First-principles data

When Ca and Zr co-doped wurtzite AlN (16.7% and 16.7% of cation sites, respectively) ((0001) thin film, -2% epitaxial strain, one Al$_{32}$Ca$_8$Zr$_8$N$_{48}$ SQS supercell, lowest unconstrained path found for ferroelectric switching of 48 f.u.) is calculated with r2SCAN (remark: not checked against measurements), the polarization switching barrier is 36.8 meV per formula unit.

When polar orthorhombic (Pca21) HfO$_2$ with Gd on 12.5% of the cation sites and compensating vacancies on 3.12% of the O sites ((111) thin film, -2% epitaxial strain, one Hf$_{28}$Gd$_4$O$_{62}$ SQS supercell, lowest unconstrained path found for ferroelectric switching of 32 f.u.) is calculated with r2SCAN+rVV10 (remark: not checked against measurements), the polarization switching barrier is 54.4 meV per formula unit.